C$_{17}$H$_{14}$N$_2$O (P$\bar{1}$, no. 2) by r²SCAN+rVV10 => effective hole mass along a direction 7 degrees from the crystallographic b axis 9.1 mₑ, effective hole mass along a direction 12° from the a axis 15 mₑ